rSCAN gives Ba1 O6 Sr1 Ti2 in Fm3̄m (remark: doubtful: it includes the strain energy of another functional's geometry) an energy relative to the ordered Pmm2 structure of 7.750 meV per atom.

PBE predicts that Cu1 Mo9 Ni1 Pt1 in P4mm (+2.4% biaxial (001) strain at constant perpendicular cell length) has a density of electronic states g(E) within roughly 0.4 eV on either side of the Fermi level of 0.813 states/eV per atom.

PBEsol gives Al1 As1 Ga2 P2 in P3m1 (at 6 GPa) a static dielectric constant of 11.8.

r²SCAN gives La1 Lu1 O7 Si2 in C2 (under +6.75% shear between [100] and [010]) an effective mass of electrons of 0.56 mₑ.